rhombohedral CaUO₄ (011̄2) was studied in r2SCAN+rVV10, where its surface energy equals 0.92 J/m2.
Within DFT (r2SCAN), antiperovskite Sc₃InN (100) in Pm3̄m is found to have a surface energy of 1.46 J/m2.
Within DFT-PBE, the (101) surface of LaNiAsO in P4/nmm (no spin) is found to have a surface energy of 0.71 J/m2.
The (100) surface of La2Rh in I4/mcm was studied in DFT-PBE, where its surface energy equals 0.54 J/m2.
Within DFT (r2SCAN), the (110) surface of Ni2HfGa in Fm-3m (no spin) is found to have a surface energy of 1.79 J/m2.
The (110) surface of BaPt in Pm-3m was studied in DFT-PBE, where its surface energy equals 0.47 J/m2.
CaDySi (102) in Pnma was studied in DFT (r2SCAN), where its surface energy equals 0.90 J/m2.
Within DFT (r2SCAN), Pd₂ZrAl (101̄2) in P6₃/mmc is found to have a surface energy of 1.77 J/m2.
KAg₂Si₂ (100) in I4/mmm was studied in DFT-PBE, where its surface energy equals 0.47 J/m2.
Within DFT-PBE, CsCl-type MgRh (210) in Pm3̄m is found to have a surface energy of 1.68 J/m2.
Cs₇Li₂Si₂O₈ (110) in P1̄ was studied in DFT-PBE, where its surface energy equals 0.08 J/m2.
CuS (101̄3) in P6₃mc was studied in DFT (r2SCAN), where its surface energy equals 0.58 J/m2.
Within DFT (r2SCAN), cubic Laves phase ThIr₂ (100) (terminated at a different atomic plane) is found to have a surface energy of 2.02 J/m2.
Within DFT (r2SCAN), Pd₄P (201) in P4̄2₁c is found to have a surface energy of 1.49 J/m2.
Within DFT (r2SCAN), Cu₂ThN₂ (101̄2) in P3̄m1 (terminated at a different atomic plane) (remark: perhaps lowered by a distortion) is found to have a surface energy of 0.96 J/m2.
Within DFT (r2SCAN), Na₂SnO₃ (101) in C2/c is found to have a surface energy of 0.81 J/m2.
tetragonal Zr₂Fe (110) (alternative slab cut, spin polarization off) was studied in DFT-PBE, where its surface energy equals 1.77 J/m2.
Within DFT (r2SCAN), the (001) surface of Ni4PbSn in I4/mmm is found to have a surface energy of 0.20 J/m2.
The (110) surface of Heusler YCu2In in Fm-3m was studied in DFT-PBE, where its surface energy equals 1.19 J/m2.
BaSr₂Pt₃ (101̄1) in P6̄2m was studied in r2SCAN+rVV10, where its surface energy equals 1.00 J/m2.
The (110) surface of Ba3AuN in Pm-3m was studied in r2SCAN+rVV10 (remark: perhaps lowered by a distortion), where its surface energy equals 0.28 J/m2.
Within DFT-PBE, BaMo₂P₂ (001) in I4/mmm (terminated at a different atomic plane) is found to have a surface energy of 1.04 J/m2.
MgNiSi (100) in Pnma (treated as non-magnetic) was studied in DFT (r2SCAN), where its surface energy equals 1.36 J/m2.
double perovskite Nd₂ZnTiO₆ (112̄) was studied in DFT (r2SCAN), where its surface energy equals 1.25 J/m2.